β-GaSe (P63/mmc, No. 194), +1% uniaxial strain along [0001] by HSE06+D3 => average lateral strain -0.103 %
RuCo4Al5 (P4/mmm, No. 123) by PET-OMat-S (machine-learned potential) => lowest Γ-point phonon frequency excluding acoustic modes (imaginary reported as negative) 96.24 cm⁻¹
C6H14AgN4O12 (P-1), +2% biaxial strain in the (001) plane by HSE06+D3(BJ) (remark: doubtful: the average over energy may be far from the value at the Fermi level itself, and can even change the other way) => electronic density of states near the Fermi level (within about 0.4 eV) 0.076 states/eV per atom
SnPbGe2 (Pmn21, No. 31) by BEEF-vdW => electronic density of states near the Fermi level (within about 0.4 eV) 0.139 states/eV per atom
In2Sn5 (R-3m, No. 166) by HSE06 (remark: doubtful) => electronic density of states near the Fermi level (within about 0.2 eV) 0.611 states/eV per atom
LaInCaTe3 (Cmcm) by PET-OMat-S (machine-learned potential) => lowest Γ-point phonon frequency excluding acoustic modes (imaginary reported as negative) -39.67 cm⁻¹
Nb4W2RhCu (R-3m) by SevenNet-0 (machine-learned potential) => ΔHf -0.05 eV/atom
ordered In0.5Al0.5As (P3m1, No. 156), -2% biaxial strain in the (11-20) plane by DD-RSH-CAM => computed minimum vertical band gap 1.431 eV